With DFT (PBEsol), we obtain for In4Sn3GeBi4 in Cm a density of electronic states g(E) within roughly 0.4 eV on either side of the Fermi level of 0.523 states/eV per atom.
Calculations on Si6C4SnGe in Cm, monoclinic with optPBE-vdW yield a density of electronic states g(E) within roughly 0.4 eV on either side of the Fermi level of 0.105 states/eV per atom and an excess enthalpy over a mechanical mixture of P3m1 Si3C2Sn and P3m1 Si3C2Ge of 2.678 meV atom⁻¹.
Calculations on GaPt2Ca2 in C2/m, monoclinic with DFT (PBEsol) yield a density of electronic states g(E) within roughly 0.4 eV on either side of the Fermi level of 0.430 states/eV per atom.
With DFT (PBEsol), we obtain for Al4SbAs3 in Pm-3m, cubic a density of electronic states g(E) within roughly 0.4 eV on either side of the Fermi level of 0.416 states/eV per atom, a shear modulus (VRH average) of 19.09 GPa, a Hill Young's modulus EH of 53.11 GPa, an ω_max(Γ) of the simulation cell of 310.1 cm^-1, a Voigt-Reuss-Hill Poisson ratio ν_VRH of 0.391 and a longitudinal wave velocity of the polycrystalline aggregate of 4.689 km s⁻¹.